Compound, Case, Method, Remark, Result
amorphous In-Ga-Zn-O (In:Ga:Zn = 4:2:3), "O atom (bonded to 1 In and 4 Zn; to 1 In and 3 Zn without the defect; 2.89 Å from the defect) at interstitial H (charge -1; as H on metal; nearest metals Zn at 1.6 Å, In at 2.0 Å, Zn at 2.7 Å, Zn at 2.8 Å and Zn at 3.1 Å)", HSE06 on r2SCAN geometries, such values missed their lab check; a learned potential made the glass; usually not the lowest form at this charge; includes a lasting rearrangement of the glass, C_Q (e²qQ/h) of ¹⁷O 1.00 MHz
amorphous Ga-Zn oxide (Ga:Zn = 5:1), "O atom (bonded to 2 Ga and 1 Zn; 2.38 Å from the defect) at an O vacancy holding two H (charge +2; as one H on metal and a hydroxyl; the missing O was bonded to 3 Ga; nearest metals Ga at 1.8 Å, Ga at 2.0 Å, Ga at 2.2 Å, Ga at 3.1 Å and Zn at 3.6 Å)", HSE06 on r2SCAN geometries, such values missed their lab check; a learned potential made the glass, C_Q (e²qQ/h) of ¹⁷O 5.51 MHz
amorphous indium-gallium oxide (3:1 In:Ga), "O atom (bonded to 4 In; 3.55 Å from the defect) at an O vacancy (charge +2; the missing O was bonded to 4 In; nearest metals In at 2.1 Å, In at 2.2 Å, In at 2.4 Å, In at 2.6 Å and In at 3.5 Å)", HSE06 on r2SCAN geometries, such values missed their lab check; a learned potential made the glass; the structure isn't a minimum in HSE06, C_Q (e²qQ/h) of ¹⁷O -1.93 MHz
amorphous indium-gallium oxide (1:2 In:Ga), "O atom (bonded to 1 In and 2 Ga; 2.73 Å from the defect) at an O vacancy holding one H (charge +1; as H on metal; the missing O was bonded to 2 In and 1 Ga; nearest metals Ga at 1.7 Å, In at 2.1 Å, In at 2.3 Å, Ga at 3.4 Å and Ga at 3.5 Å)", HSE06 on r2SCAN geometries, such values missed their lab check; a learned potential made the glass, C_Q (e²qQ/h) of ¹⁷O 6.59 MHz
amorphous indium-gallium oxide (1:5 In:Ga), "O atom (bonded to 1 In and 2 Ga; 3.81 Å from the defect) at interstitial H (charge -1; as H on metal; nearest metals Ga at 1.5 Å, Ga at 2.2 Å, Ga at 2.6 Å, Ga at 3.2 Å and Ga at 3.3 Å)", r²SCAN, such values missed their lab check; a learned potential made the glass; usually not the lowest form at this charge, C_Q (e²qQ/h) of ¹⁷O 3.97 MHz; asymmetry ηQ of the quadrupole coupling tensor 0.64
amorphous Ga-Zn oxide (Ga:Zn = 1:2), "O atom (bonded to 2 Ga and 1 Zn; 2.82 Å from the defect) at an O vacancy with one H 2.8 Å away (charge -1; as H on metal; the missing O was bonded to 3 Ga; the metals nearest to the vacant site are Ga at 1.5 Å, Ga at 1.6 Å, Ga at 2.5 Å, Zn at 3.3 Å and Zn at 3.7 Å)", r²SCAN, "such values missed their lab check; a learned potential made the glass; metals trap two of the electrons, and in HSE06 such forms are almost never as stable as charge +1", C_Q (e²qQ/h) of ¹⁷O 5.34 MHz; asymmetry ηQ of the quadrupole coupling tensor 0.56
amorphous In-Ga-Zn-O (In:Ga:Zn = 3:1:1), "O atom (bonded to 3 In and 1 Zn; 3.09 Å from the defect) at an O vacancy with one H 2.9 Å away (charge -1; as H on metal; the missing O was bonded to 2 In, 1 Ga and 1 Zn; the metals nearest to the vacant site are Ga at 1.4 Å, In at 2.0 Å, In at 2.2 Å, Zn at 2.4 Å and Ga at 3.2 Å)", HSE06 on r2SCAN geometries, "such values missed their lab check; a learned potential made the glass; the structure isn't a minimum in HSE06; it may ionize in a larger cell; metals trap two of the electrons, and in HSE06 such forms are almost never as stable as charge +1", C_Q (e²qQ/h) of ¹⁷O -2.40 MHz
amorphous In-Ga-Zn-O (In:Ga:Zn = 3:2:1), "O atom (bonded to 2 In and 1 Ga at 1.85 to 2.15 Å), defect-free, melt-quenched sample 7", LAK on r2SCAN geometries, such values missed their lab check; a learned potential made the glass, C_Q (e²qQ/h) of ¹⁷O 5.21 MHz
amorphous In-Ga-Zn-O (In:Ga:Zn = 1:1:4), "O atom (bonded to 4 Zn at 1.93 to 2.01 Å), defect-free, melt-quenched sample 5", r2SCAN with semicore states, such values missed their lab check; a learned potential made the glass, C_Q (e²qQ/h) of ¹⁷O 2.82 MHz
amorphous In-Zn oxide (In:Zn = 1:3), "O atom (bonded to 4 Zn at 1.91 to 2.01 Å), defect-free, quenched sample 7", LAK on r2SCAN geometries, such values missed their lab check; a learned potential made the glass, C_Q (e²qQ/h) of ¹⁷O -1.98 MHz
amorphous In-Ga-Zn-O (In:Ga:Zn = 2:3:1), "O atom (bonded to 3 In and 1 Ga; 3.16 Å from the defect) at an O vacancy (charge 0; the missing O was bonded to 1 In, 1 Ga and 1 Zn; nearest metals In at 1.8 Å, Ga at 2.0 Å, Zn at 2.2 Å, In at 3.3 Å and In at 3.5 Å)", LAK on r2SCAN geometries, such values missed their lab check; a learned potential made the glass; includes a lasting rearrangement of the glass, C_Q (e²qQ/h) of ¹⁷O 2.68 MHz
amorphous In-Ga-Zn-O (In:Ga:Zn = 2:1:2), "O atom (bonded to 2 In, 1 Ga and 1 Zn; 3.55 Å from the defect) at interstitial H (charge -1; as a hydroxyl; nearest metals Ga at 2.3 Å, Ga at 2.5 Å, Ga at 2.6 Å, Zn at 2.6 Å and In at 2.6 Å)", HSE06 on r2SCAN geometries, "such values missed their lab check; a learned potential made the glass; metals trap two of the electrons, and in HSE06 such forms are almost never as stable as charge +1; includes a lasting rearrangement of the glass", C_Q (e²qQ/h) of ¹⁷O 2.09 MHz
amorphous indium-gallium oxide (2:1 In:Ga), "O atom (bonded to 3 In and 1 Ga at 1.91 to 2.27 Å), defect-free, melt-quenched sample 5", r2SCAN with semicore states, such values missed their lab check; a learned potential made the glass, C_Q (e²qQ/h) of ¹⁷O -1.72 MHz
amorphous gallium-zinc oxide (1:5 Ga:Zn), "O atom (bonded to 1 Ga and 2 Zn at 1.84 to 1.96 Å) (the higher in coupling of 2 such), defect-free, melt-quenched sample 4", LAK on r2SCAN geometries, such values missed their lab check; a learned potential made the glass, C_Q (e²qQ/h) of ¹⁷O 5.29 MHz
amorphous In-Ga-Zn oxide (In:Ga:Zn = 2:1:1), "O atom (bonded to 3 In and 1 Zn; 3.34 Å from the defect) at interstitial H (charge +1; as a hydroxyl; nearest metals Zn at 2.5 Å, In at 2.5 Å, Ga at 2.7 Å, In at 2.7 Å and In at 2.9 Å)", r²SCAN, such values missed their lab check; a learned potential made the glass; includes a lasting rearrangement of the glass, C_Q (e²qQ/h) of ¹⁷O 3.34 MHz; asymmetry ηQ of the quadrupole coupling tensor 0.19
amorphous In-Ga-Zn oxide (In:Ga:Zn = 1:3:6), "O atom (bonded to 1 Ga and 2 Zn; 2.96 Å from the defect) at interstitial H (charge -1; as a hydroxyl; nearest metals Zn at 2.6 Å, Zn at 2.6 Å, Zn at 2.6 Å, Ga at 2.6 Å and Zn at 2.8 Å)", LAK on r2SCAN geometries, "such values missed their lab check; a learned potential made the glass; it may ionize in a larger cell; metals trap two of the electrons, and in HSE06 such forms are almost never as stable as charge +1; includes a lasting rearrangement of the glass", C_Q (e²qQ/h) of ¹⁷O 4.31 MHz